Calculated properties

wurtzite zinc oxide, defect pair of a silicon substitutional on zinc and a copper substitutional on zinc (Si_Zn–Cu_Zn), charge +2, spin 1/2, about C1 symmetry, nucleus: Cu with 3 O at 1.88 to 1.89 Å, part of the defect and with the most spin; r²SCAN on HSE06 geometries (remark: transition-metal guests' couplings missed their lab check; much of the isotropic part may be the PAW potential's error; the orbital term is left out, and may be large); isotropic ⁶³Cu hyperfine coupling a: -247 MHz